Simulation summary

crystal  case  theory  remark  ΔEB(Ga 2p) with respect to the pristine-film Ga average [eV]
low-density amorphous InGaZnO₄ (5.24 g/cm³)  Ga atom (with a share of the trapped electrons; neighbours O at 1.91, 1.92 and 1.94 Å; nearest metal Zn at 2.51 Å; 1.72 Å from the defect) at an O vacancy holding one H (charge -1; as H on metal; the missing O was bonded to 1 Ga and 2 Zn; nearest metals Zn at 1.6 Å, Ga at 1.7 Å, Zn at 2.1 Å, Zn at 2.8 Å and Zn at 3.7 Å)  LAK ΔSCF on r²SCAN geometries  not checked against measurements; a learned potential made the glass; it may ionize in a larger cell; metals trap two of the electrons, and in HSE06 such forms are almost never as stable as charge +1; without the cell's charged background, about 0.2 eV higher per unit of positive charge  -0.71